formula, space group, case, method, remark, result
cation-initiated GaInP₂ on GaAs under −0.8% strain, -, -, VASP (LAK), positive if it keeps its carrier in the second material, valence-band lineup 0.422 eV; conduction band offset (CBO) 0.0951 eV
alpha-protactinium metal (001) surface, -, -, r2SCAN, -, surface energy γ 1.97 J m-2
Sn-containing Si(001) at +3.5% strain in equilibrium with a reservoir of Cl at Δμ = −0.45 eV, -, -, VASP (PBE), -, γ 0.773 J m-2; mean surface stress ⟨f⟩ 0.132 N/m; chemical-potential margin to the nearest phase boundary 0.42 eV; energy change on segregation -0.109 eV
NpAl₂Si, No. 123, -, r2SCAN, -, decomposition energy ΔEd (compound minus competing phases) 50 meV per atom; D(EF) 0.79 per eV per atom
KPt3, Pm-3m, (110) surface, r2SCAN+rVV10, -, vacuum work function 2.88 eV
"BP incorporating 40% BAs and 10^16.8 germanium atoms per cm³, grown at 900 °C with anion share 0 under a hydrogen pressure of 10^−3 bar and subsequently heat-treated at 575 °C", -, -, our DFT code (r2SCAN), -, log10 hole carrier concentration (cm-3) 16.74; common logarithm of the solubility per cubic centimeter 18.11; supersaturation of the dopant -0.339 eV
SrMgGeO₄, No. 62, -, r2SCAN, -, density ρ 4.21 g/cm^3; energy of cohesion 5.32 eV atom⁻¹
NbSe₂Cl₂, No. 12, -, r2SCAN+rVV10, -, formation energy per atom -1.17 eV atom⁻¹